Calculated properties

1. CaInN (space group P4/nmm), neutral Ca vacancy, 24-atom cell: PBEsol density of states within about 0.4 eV of the Fermi level 0.289 states/eV per atom
2. Zn3In2Ge3N8 (space group Cmm2), neutral Zn vacancy (2-fold site), 32-atom cell: HSE06 (remark: doubtful: the cell, or its vacuum, may be too small for this result) density of states within about 0.4 eV of the Fermi level 0.026 states/eV per atom
3. Zr8N2O (space group C2/m), neutral N vacancy, 33-atom cell: HSE06 density of states within about 0.4 eV of the Fermi level 0.495 states/eV per atom
4. Ta2MoS5Se (space group Cm): r2SCAN+D3(BJ) density of states within about 0.4 eV of the Fermi level 0.552 states/eV per atom, shear modulus (Hill average) 34.99 GPa, Young's modulus (Hill average) 86.51 GPa, Poisson's ratio (Hill average) 0.236
5. HfTa4Nb2C7 (space group C2/m): r2SCAN+SOC density of states within about 0.4 eV of the Fermi level 0.296 states/eV per atom
6. La10Ge3As3 (space group P31m), neutral H interstitial, 48-atom cell: LDA density of states within about 0.4 eV of the Fermi level 0.905 states/eV per atom
7. HfPt2Ni (space group P4/mmm): HSEsol density of states within about 0.4 eV of the Fermi level 0.171 states/eV per atom
8. Y7Ga3N2 (space group P2/m): HISS density of states within about 0.4 eV of the Fermi level 0.283 states/eV per atom
9. ZrSb (space group Cmcm): HSEsol density of states within about 0.4 eV of the Fermi level 0.467 states/eV per atom
10. Ge2Si7C (space group R3m), neutral vacancy on the Si sublattice (site 1 of 7), supercell size: 30 atoms: r2SCAN density of states within about 0.4 eV of the Fermi level 0.124 states/eV per atom
11. Mg3Ni2In2 (space group R-3m), neutral In vacancy, 28-atom cell: vdW-DF-C09 density of states within about 0.4 eV of the Fermi level 0.419 states/eV per atom
12. RuSn3Pb5 (space group Amm2): HSE06 density of states within about 0.4 eV of the Fermi level 0.475 states/eV per atom
13. Li2ScMnS4 (space group P2/m), neutral Li-on-Mn antisite, supercell size: 32 atoms: PBEsol density of states within about 0.4 eV of the Fermi level 0.158 states/eV per atom, spin polarisation near the Fermi level 34.24 %, net spin moment of the cell 10 μB, largest spin moment on one atom 3.404 μB
14. MnAl12 (space group Im-3), Co substituting for Mn, 1 in 4: HSE06 density of states within about 0.4 eV of the Fermi level 0.238 states/eV per atom
15. NbRh (space group P4/mmm): LDA (VWN)+SOC density of states within about 0.4 eV of the Fermi level 0.861 states/eV per atom
16. ErAl3C3 (space group P6_3/mmc), neutral vacancy on the Al sublattice (3-fold site), supercell size: 42 atoms: v2-sregTM density of states within about 0.4 eV of the Fermi level 0.188 states/eV per atom, spin polarisation near the Fermi level -11.54 %, net spin moment of the cell 19.84 μB, largest spin moment on one atom 2.954 μB
17. NbO (space group Pm-3m): TPSS density of states within about 0.4 eV of the Fermi level 0.407 states/eV per atom
18. PtPd6Au (space group P4/mmm), neutral vacancy on the Pd sublattice (next to 4 Au and 8 Pd), supercell size: 32 atoms: HSE06 density of states within about 0.4 eV of the Fermi level 1.030 states/eV per atom
19. CoPtGeSi (space group Pmc21), Ga substituting for Co, 1 in 8: r2SCAN+SOC density of states within about 0.4 eV of the Fermi level 0.280 states/eV per atom
20. Hf5Ge3N (space group P6_3/mcm), neutral vacancy on the Hf sublattice (17-fold site), supercell size: 36 atoms: PBEsol density of states within about 0.4 eV of the Fermi level 0.438 states/eV per atom
21. HfVCo4 (space group F-43m): optB86b-vdW density of states within about 0.4 eV of the Fermi level 1.644 states/eV per atom, spin polarisation near the Fermi level -2.86 %, largest spin moment on one atom 0.248 μB
22. CsRbHg2 (space group P-1): vdW-DF3-opt1 density of states within about 0.4 eV of the Fermi level 0.646 states/eV per atom
23. CoNiGe4 (space group Fmmm): r2SCAN+rVV10 density of states within about 0.4 eV of the Fermi level 0.358 states/eV per atom
24. Au8Ge (space group I4/mmm), neutral Ge-on-Au antisite (next to 11 Au and 1 Ge), supercell size: 27 atoms: r2SCAN+SOC density of states within about 0.4 eV of the Fermi level 0.333 states/eV per atom
25. hP12-WB2 (space group P63/mmc), Al substituting for B (site 2 of 3), 1 in 32: vdW-DF3-opt1 density of states within about 0.4 eV of the Fermi level 0.284 states/eV per atom
26. NaTlSbCl6 (space group P312), neutral O interstitial defect, supercell size: 27 atoms: SCAN density of states within about 0.4 eV of the Fermi level 0.125 states/eV per atom
27. UWB4 (space group Cmmm): HSE06 density of states within about 0.4 eV of the Fermi level 0.264 states/eV per atom, spin polarisation near the Fermi level -7.95 %
28. B3NPAs (space group Cm), neutral N-on-As antisite, supercell size: 24 atoms: r2SCAN+rVV10 density of states within about 0.4 eV of the Fermi level 0.069 states/eV per atom
29. ZrNi4P2 (space group P42/mnm): r2SCAN (remark: doubtful: the average over energy may be far from the value at the Fermi level itself, and can even change the other way) density of states within about 0.4 eV of the Fermi level 0.680 states/eV per atom
30. Mg2LaPt2 (space group P4/mmm): r2SCAN+D3(BJ)-ATM density of states within about 0.4 eV of the Fermi level 0.495 states/eV per atom
31. SrLaSi4 (space group I-4m2): optB88-vdW density of states within about 0.4 eV of the Fermi level 0.328 states/eV per atom
32. YB6 (space group Pm-3m), Bi incorporated on the Y sublattice, 1 out of 8: AM05 density of states within about 0.4 eV of the Fermi level 0.182 states/eV per atom